DFT results

crystal & case & theory & remark & result \\
\hline
MoF6 adsorbed on amorphous InGaZnO4 with 6.9 OH per nm² & coverage 0.86 per nm², intact & HSE06-D3//r2SCAN+rVV10 & not checked against measurements; one small patch, and a learned potential made the glass; the surface is metastable, as it has a lower form; at best metastable, as a reacted form is lower in r2SCAN+rVV10; a bond of the surface opens & adsorption energy, negative when adsorption is favourable -2.18 eV \\
W(CO)$_6$/β-Si$_3$N$_4$(0001) with 6.0 F nm⁻² and 6.0 NH nm⁻² & not dissociated, surface concentration 0.67E14 cm-2 & rev-vdW-DF2//r2SCAN+rVV10 & not checked against measurements & adsorption energy, negative when adsorption is favourable -0.43 eV \\
ZnEt2 adsorbed on fluorinated monoclinic ZrO2(-111), with 18.0 F per nm² & not dissociated, surface concentration 0.75E14 cm-2 & ωB97M-V//r2SCAN+rVV10 & not checked against measurements; the surface is metastable, as it has a lower form; a bond of the surface opens & adsorption energy, negative when adsorption is favourable -0.64 eV \\
NH3 adsorbed on hydroxylated wurtzite ZnO(0001), with 5.6 bridging OH per nm² & coverage 0.92 per nm², intact & RPBE-D3//r2SCAN+rVV10 & not checked against measurements; the slab has an unscreened polarization field; a bond of the surface opens & adsorption energy, negative when adsorption is favourable -1.34 eV \\
SiMe2(NMe2)2 adsorbed on hydroxylated α-Al2O3(0001), with 15.3 bridging OH per nm² & not dissociated, surface concentration 0.73E14 cm-2 & rev-vdW-DF2//r2SCAN+rVV10 & not checked against measurements & adsorption energy, negative when adsorption is favourable -0.74 eV \\
CH$_3$ adsorbed on CoSi$_2$(110) exposing both Co and Si atoms & - & r2SCAN+rVV10//rev-vdW-DF2 & the same calculation in rev-vdW-DF2 missed its lab check & surface binding energy of the adsorbate, E$_b$ (negative if bound) -2.22 eV; E$_{form}$ using CH$_4$ gas and H$_2$ gas as references 0.12 eV \\
H2O adsorbed on hydroxylated monoclinic HfO2(-111), with 2.3 terminal OH, 2.3 bridging OH and 2.3 H2O per nm² & not dissociated, surface concentration 0.76E14 cm-2 & ωB97M-V//r2SCAN+rVV10 & not checked against measurements & adsorption energy, negative when adsorption is favourable -1.03 eV \\
CH$_4$/GaN(10$\bar{1}$0) adsorption system with a bare substrate & not dissociated, surface concentration 1.01E14 cm-2 & RPBE-D3//r2SCAN+rVV10 & not checked against measurements & adsorption energy, negative when adsorption is favourable -0.21 eV \\
SiH$_4$ on an a-SiO$_2$ surface with an OH density of 4.1 nm⁻² & not dissociated, surface concentration 0.69E14 cm-2 & RPBE-D3//r2SCAN+rVV10 & the same calculation in r2SCAN+rVV10 missed its lab check; one small patch, and a learned potential made the glass; the surface is metastable, as it has a lower form & adsorption energy, negative when adsorption is favourable -0.31 eV \\
BuNH2 adsorbed on bare TiN(100) & coverage 0.86 per nm², intact & rev-vdW-DF2 & the same calculation in r2SCAN+rVV10 missed its lab check & adsorption energy, negative when adsorption is favourable -1.19 eV \\
HI on 1 ML H-capped Si(111) (one H atop each top Si) & not dissociated, surface concentration 0.87E14 cm-2 & r2SCAN+rVV10 & not checked against measurements & adsorption energy, negative when adsorption is favourable -0.13 eV \\
CH$_2$F$_2$/RuAl(110) adsorption system with a bare substrate & not dissociated, surface concentration 1.00E14 cm-2 & r2SCAN+rVV10 in VASP & this method missed its lab check & adsorption energy, negative when adsorption is favourable -0.34 eV \\
N$_2$ over Ir(111) partly covered by a (2×2) O adlayer of one-quarter monolayer in fcc threefold hollows & not dissociated, surface concentration 0.98E14 cm-2 & r2SCAN+rVV10 & not checked against measurements & adsorption energy, negative when adsorption is favourable -0.84 eV \\
H$_2$ on (1×1)-H/Ru(0001), H at fcc sites & not dissociated, surface concentration 0.99E14 cm-2 & vdW-DF2 & not checked against measurements & adsorption energy, negative when adsorption is favourable -0.05 eV \\
HF surface species on NiSi(010) with Ni and Si in the outermost layer (axis lengths b < a < c) & - & optB88-vdW//rev-vdW-DF2 & the same calculation in rev-vdW-DF2 missed its lab check & surface binding energy of the adsorbate, E$_b$ (negative if bound) -0.23 eV \\
Rh(CH$_2$CHCH$_2$)$_3$ adsorbed on Rh(111) with a precoverage of 5.7 NH nm⁻² & 1.57 nm² surface supercell & r2SCAN+rVV10//rev-vdW-DF2 & the same calculation in rev-vdW-DF2 missed its lab check on clean surfaces; the slab's lower magnetic state isn't used & surface binding energy of the adsorbate, E$_b$ (negative if bound) -0.90 eV \\